Task: estimate the r²SCAN+rVV10//rev-vdW-DF2 result for MoO2Br2 adsorbed on Mo(110) precovered with 10.7 NH per nm² (1.12 nm² cell) (remark: the same calculation in rev-vdW-DF2 missed its lab check on clean surfaces; the layer rearranges into a higher form than its reference, and a lower one may exist; it may split as it lands).
Answer: adsorption energy difference from the bare surface (positive if weaker) 2.78 eV